## SrCa<sub>2</sub>Sb<sub>2</sub> (P-3m1, no. 164)
PET-OMAD-S (machine-learned potential) results
volume per atom: 34.9 Å³ per atom

## Na6S2Se (I4/mmm)
PBEsol results
volume per atom: 23.9 Å³ per atom

## MgZnSSe (P63mc)
LDA results
volume per atom: 21.7 Å³ per atom

## CdZn<sub>2</sub>S<sub>3</sub> (I-4m2, no. 119), under biaxial strain of +1.5% in the (001) plane
Stillinger-Weber (force field) results
volume per atom: 21.6 Å³ per atom

## InAl<sub>3</sub>As<sub>3</sub>P (P3m1, no. 156)
r2SCAN results
volume per atom: 23.6 Å³ per atom

## HfZrRu<sub>2</sub>Sn<sub>2</sub> (P-4m2, no. 115)
PBEsol results
volume per atom: 20.7 Å³ per atom

## Rb<sub>2</sub>PdP<sub>2</sub> (Cmcm, no. 63)
rMS-RPBEl results
volume per atom: 31.2 Å³ per atom

## TiWGe<sub>4</sub> (F222, no. 22)
r2SCAN results
volume per atom: 15.5 Å³ per atom

## MgNiO<sub>2</sub> (I4<sub>1</sub>/amd, no. 141)
rigid-ion Morse (force field) results
remark: not the ground state
volume per atom: 9.4 Å³ per atom

## I<sub>2</sub>Br (C2, no. 5)
HSE06+D3 results
remark: doubtful: it relaxed to a cell whose proportions differ from the given one's by over 8%
volume per atom: 45.4 Å³ per atom

## RuNi<sub>3</sub>Al<sub>4</sub> (P4/mmm, no. 123)
vdW-DF-cx results
volume per atom: 12.3 Å³ per atom

## NbNiCu (I4mm)
PBEsol results
volume per atom: 13.1 Å³ per atom